Task: estimate the PBEsol ΔSCF on r2SCAN+rVV10 geometries result for a surface In atom (bonded to 3 F and 3 O; 1.8 Å below the surface's top heavy atom) of F-terminated bixbyite In$_2$O$_3$(111) (10.1 F nm⁻²) (remark: its lab check passed, but had no case like this; one of several forms of this termination).
Answer: ΔBE(In 3d5/2) vs. the substrate peak 0.03 eV

Task: estimate the HSE06 ΔSCF on r2SCAN+rVV10 geometries result for an In atom (in C10H14InO4; bonded to 4 O, and to 2 O of the surface) of the adsorbed product of the step O-H* + In(acac)3 → O-In(acac)2* + Hacac on InGaZnO$_4$ (amorphous, 6.9 surface OH per nm²) (areal coverage of 0.86 per square nanometer) (remark: its lab check passed, but had no case like this; one small patch, and a learned potential made the glass; the surface is metastable, as it has a lower form; the product may have lower forms).
Answer: ΔBE(In 3d5/2) vs. the substrate peak 0.56 eV